We ran r2SCAN on NaMgPb (P4/nmm) and found that its difference in reflectivity between polarization directions at a wavelength of 300 nm is 6 points.